{"formula": "monoclinic hafnium dioxide", "sg": "P21/c", "case": "defect pair of a substitutional In impurity at the Hf site and the O vacancy (In(Hf)–V(O)), on the O site with 3 Hf neighbours at a mean 2.08 Å, net spin 0 μB at charge +1 and 1 μB at charge 0", "xc": "DD-r2SCAN", "remark": "one charge is never the lowest (negative U); the host also self-traps holes; such values missed their lab check", "luminescence band width at 0 K for capture of a hole by the defect with charge 0 [eV]": 0.52}